At the r2SCAN+rVV10 level, La-doped tetragonal (P42/nmc) ZrO2 with La on 6.25% of cation sites and compensating vacancies on 1.56% of O sites (film constrained in plane to the (111) net of the polar phase, biaxially strained by -2%, own lowest-energy orientation, alloy modeled by one Zr30La2O63 SQS) (remark: not checked against measurements) shows an average ion-clamped dielectric constant ε∞ of 5.03. According to transition-state theory on RPBE//r2SCAN+rVV10, the etch step (*N)2(*NH)ZrF + H2O(g) → (*N)2ZrF(OH)···*NH2 (H2O adding across the Zr-N back bond (to *NH); Zr in place of the reacting Si atom; the site also has a dative bond to *NH) on (0001) surface of β-Si3N4 terminated by NH2 (6.0 nm⁻²) and NH (6.0 nm⁻²) (1.50 nm² slab model) (remark: r2SCAN+rVV10 missed its lab check on barriers) has a decadic logarithm of the barrier-crossing frequency per vacant site in s⁻¹ from the gas at 1 Torr and 25 °C of -6.4, a decadic logarithm of the barrier-crossing frequency per vacant site in s⁻¹ from the gas at 1 Torr and 250 °C of -3.1 and a decadic logarithm of the barrier-crossing frequency per vacant site in s⁻¹ from the gas at 1 Torr and 600 °C of -1.2. According to a collision-limit estimate on ωB97M-V//PBE0-D3(BJ), the gas-phase reaction Zr(MeCp)H3 → Zr(MeCp)H2 + H (remark: not checked against measurements) has a log10(k∞,max/s⁻¹) at 200 °C of -17.0, a log10(k∞,max/s⁻¹) at 300 °C of -11.0 and a log10(k∞,max/s⁻¹) at 400 °C of -6.8. According to PBEsol, Pt on Si's site in NiSi2 in Fm-3m (remark: not checked against measurements; the real crystal may never be dilute in its defects) has a formation energy above that of the most favorable Pt site, at the Ni-rich extreme where the formation energy of a native defect falls to zero of 0.00 eV, a formation energy above that of the most favorable Pt site, at the Si-rich extreme where the formation energy of a native defect falls to zero of 1.74 eV and a formation energy above that of the most favorable Pt site, for chemical potentials at the middle of their allowed range of 0.67 eV. At the r2SCAN+rVV10 level, a supported Mn_4 cluster on a single layer of WS2 (most stable structure that is 3D or stands on the surface) shows a minimum intra-cluster Mn-Mn bond length of 2.64 Å, a nearest-neighbour distance to surface S of 2.37 Å, an overall charge state of the cluster from Bader charge analysis of 1.57 e, a Σm_Hirshfeld over the cluster atoms (spin only) of 8.2 μ_B and a cluster–substrate binding energy excluding the relaxation of the detached cluster (positive = bound) of 2.07 eV. At the RPBE on r2SCAN geometries level, interstitial Pd in amorphous Ti42C17N41 (initial guess: largest voids, structure relaxed, mean across sites) (remark: not checked against measurements; a learned potential made the glass; the glass settled further at some sites) shows an insertion energy relative to bulk Pd of 0.59 eV. According to RPBE, Ni solute atom in the [001]-tilt Σ5 (310) symmetric grain boundary of bcc Mo (one segregated atom for every 0.78 nm² of boundary) (remark: the same calculation in r2SCAN missed its lab check) has a ΔE_seg for the most stable segregation site, bulk Mo substitutional reference (negative = attractive) of -0.67 eV. At the transition-state theory on rev-vdW-DF2//r2SCAN+rVV10 level, butylsilane adsorbed on clean (110) surface of tungsten (1.13 nm² supercell, gas pressure 10 Pa) (remark: this method missed its lab check on desorption) shows a log10 θ_mol,eq (fractional, non-reactive) at 250 °C of 0.0. At the LAK on r2SCAN geometries level, an O atom (bonded to 2 In and 2 Zn at 1.99 to 2.19 Å) in amorphous In-Ga-Zn oxide (In:Ga:Zn = 3:1:1) (defect-free, quenched sample 4) (remark: such values missed their lab check; a learned potential made the glass) shows an oxygen-17 quadrupolar coupling C_Q of 1.94 MHz. According to ωB97M-V//ωB97X-D3(BJ), gaseous TaCl4(NEtMe) (name: tetrachloro(ethylmethylamido)tantalum) (remark: not checked against measurements) has a vertical ionisation energy (VIE) of 9.69 eV, an EA_vert of 1.83 eV, an EA_ad of 2.12 eV and a first VDE of the corresponding monoanion of 2.51 eV. At the r2SCAN level, a sulfur-vacancy complex (S_Si–V_Si) in silicon (M_tot = 0 μ_B at q = 0, M_tot = 1 μ_B at q = -1) (remark: the spin is unsure; one charge would lose its carrier to a band; such values missed their lab check) shows a relaxation energy in charge state 0, from the equilibrium geometry of charge state -1 of 0.18 eV, a Huang–Rhys S of the final charge state 0 after a vertical transition at the geometry of charge state -1 of 12, an effective phonon frequency ħΩ for charge state 0 in the 0/-1 configuration coordinate diagram of 16 meV, a relaxation energy in charge state -1, from the equilibrium geometry of charge state 0 of 0.12 eV, a Huang–Rhys S of the final charge state -1 after a vertical transition at the geometry of charge state 0 of 11 and an effective phonon frequency ħΩ for charge state -1 in the 0/-1 configuration coordinate diagram of 11 meV. At the r2SCAN on r2SCAN+rVV10 geometries level, the 180° domain boundary on (11-20) in wurtzite Al0.333Sc0.333Ga0.333N (armchair domain wall, single random-alloy snapshot (240 sites)) (remark: not checked against measurements) shows a domain-wall energy of 207 mJ/m² and a mean energy barrier for one-step propagation of a planar domain wall of 200 mJ/m².